β-Si3N4 in P63/m, P on Si's site next to a vacancy of N, charge +1, spin 1/2, on the N site with 3 Si at a mean 1.74 Å, about C1 symmetry, nucleus: N with 1 P at 1.68 Å and 2 Si at 1.75 to 1.77 Å, 1.68 Å from the atom with the most spin / DFT-HSE06 (remark: this charge is never the stable one) / principal ¹⁴N hyperfine value (smallest in size) 12.8 MHz / principal ¹⁴N hyperfine value (middle in size) 13.2 MHz / principal ¹⁴N hyperfine value (largest in size) 20.1 MHz / core-polarization part of the isotropic ¹⁴N hyperfine coupling -1.81 MHz
aluminium nitride (AlN), vacancy–vacancy complex (VAl–VN), charge +3, spin 3/2, about Cs symmetry, nucleus: N with 4 Al at 1.89 Å, 2.88 Å from the atom with the most spin, mean of 2 alike / DFT-HSE06 (remark: a state with opposed spins is lower; the ground state is unsure) / principal ¹⁴N hyperfine value (smallest in size) 0.38 MHz / principal ¹⁴N hyperfine value (middle in size) 0.41 MHz / principal ¹⁴N hyperfine value (largest in size) 3.00 MHz / core-polarization part of the isotropic ¹⁴N hyperfine coupling -0.80 MHz
disilicon dinitride oxide (Si2N2O) in Cmc2_1, tin atom occupying a silicon lattice site (SnSi), charge -1, spin 1/2, about C1 symmetry, nucleus: N with 2 Si at 1.68 to 1.69 Å and 1 Sn at 2.11 Å, 2.11 Å from the atom with the most spin / DFT-HSE06 (remark: this charge is never the stable one) / principal ¹⁴N hyperfine value (smallest in size) 6.31 MHz / principal ¹⁴N hyperfine value (middle in size) 6.41 MHz / principal ¹⁴N hyperfine value (largest in size) 8.37 MHz / core-polarization part of the isotropic ¹⁴N hyperfine coupling -0.34 MHz